{"compound": "Cu2GeMgSe4", "space_group": "I-42m", "method": "HSE", "calculated minimum vertical band gap [eV]": 1.308, "reciprocal of the direction-averaged inverse hole effective mass [m₀]": 0.349}
{"compound": "Y3GaAlN5", "space_group": "I4mm", "method": "HSE", "calculated minimum vertical band gap [eV]": 1.047, "reciprocal of the direction-averaged inverse hole effective mass [m₀]": 0.444}
{"compound": "Sc2GeO5", "space_group": "Cmc21", "method": "TM", "calculated minimum vertical band gap [eV]": 3.865}
{"compound": "MoO6Pb3", "space_group": "R-3", "method": "HSE12s", "calculated minimum vertical band gap [eV]": 2.198, "reciprocal of the direction-averaged inverse hole effective mass [m₀]": 0.519, "shear modulus (VRH average) [GPa]": 11.66, "E_Hill [GPa]": 33.14, "elastic constant C11 [GPa]": 85.63, "elastic constant C12 [GPa]": 60.81}